Simulation summary

compound; space group; case; theory; remark; result
BeAlSiPN2; Cc; -; AFQMC; -; atomization energy per atom 5.128 eV/atom
Al2B4N3P3; C222; +1.5% [100] uniaxial strain; DFT-r2SCAN; -; "d_max from P to its first coordination shell 2.268 Å; mean transverse normal strain -0.429 %"
Al7As2Sb5; R3m; -; BEEF-vdW; -; electron effective mass m* 0.12 m_0
LiGdPtGe2; I-4m2; -; DFT-HSE06; -; magnetic moment 1.43 μ_B/atom
Cd4Zn3S5Te2; R3m; -; DFT-HSE06; -; calculated minimum direct band gap 0.511 eV
CuAgCdSiSe2Te2; P1; -; DFT (LDA); doubtful: the gap is so narrow that the bands may be inverted; hole conductivity effective mass (directional harmonic mean) 0.131 m_0
MgAu5As; P4/mmm; -; r2SCAN+D3(BJ); doubtful; density of states within about 0.2 eV of the Fermi energy 0.290 states/eV per atom
Hf2TaW2N5; P3m1; keeping the Ti2TaW2N5 lattice; r2SCAN+SOC; -; density of states within about 0.2 eV of the Fermi energy 0.262 states/eV per atom
BaSrCdB2O6; Cm; -; DFT-r2SCAN; -; electron effective mass m* 0.46 m_0
BaCaAg2As2; P-3m1; -2% biaxial strain in the (11-20) plane; BEEF-vdW; -; wavenumber of the lowest-lying optical phonon at the Brillouin zone centre (negative if imaginary) 31.63 cm^-1
Ti3Zr; P-6m2; -; DFT-HSE06; -; "density of states within about 0.2 eV of the Fermi energy 0.544 states/eV per atom; ⟨v_F⟩ 3.842 10⁵ m/s"
RbK3Na2As2; P3m1; -3% [11-20] uniaxial strain; N12-SX; -; average volume per atom 32.1 A^3/atom
ZnSnP2; P-4m2; -2% biaxial strain in the (001) plane; DFT-PBEsol; -; average volume per atom 21.8 A^3/atom
Ir3Li; P4/mmm; -; DFT-PBEsol; without LO-TO splitting; highest Γ-point phonon frequency 483 cm^-1
SrRhAs; P63/mmc; -; GAM; -; wavenumber of the lowest-lying optical phonon at the Brillouin zone centre (negative if imaginary) 52.45 cm^-1
Ba2Cu3O5; Cmmm; -; DFT-PBEsol; -; "density of states within about 0.4 eV of the Fermi energy 0.288 states/eV per atom; Hill shear modulus 47.04 GPa; Young's modulus (Voigt–Reuss–Hill average) 122.7 GPa; highest Γ-point phonon frequency of the simulation cell 566.7 cm^-1; VRH Poisson's ratio 0.305; aggregate compressional wave velocity V_P 5.198 km/s"